Simulation summary

At the HSE06 at r²SCAN's lattice level, the Mg_Ga–F_i pair in hexagonal gallium mononitride (charge state 0, Cs symmetry) shows a length of the defect's F-N bond of 1.451 Å and a length of the defect's Mg-F bond of 1.863 Å.

At the r²SCAN+rVV10 level, an F atom (bonded to N; one of 3 alike) of intact adsorbed NF3 on bare W(110) (coverage 0.88 per nm²) (remark: at best metastable, as a reacted form is lower) shows a d_F-N of 1.39 Å and a z − z(top heavy atom of the adsorbate-free surface) of 3.0 Å.